Compound, Symmetry, Case, Method, Remark, Result
WPt4Cu3, I4/mmm, "(100) surface, 9.7 Å film", LDA, -, work function φ 5.20 eV
tetragonal Ru2AlSi, P4/mmm, -, MS-B86bl, doubtful: it includes the strain energy of another functional's geometry, formation energy -0.77 eV per atom
rhombohedral KNaSrCaBr6, R3, -, PBEsol, -, directionally averaged hole effective mass (harmonic mean) 1.097 mₑ; VRH shear modulus G 6.96 GPa; Hill-averaged Young's modulus 18.75 GPa; C11 30.13 GPa; C12 17.42 GPa; C13 16.40 GPa
orthorhombic ordered Si1.5Ge0.5C (110) surface, Pmn21, film thickness 8.9 Å, r2SCAN, -, work function φ 4.41 eV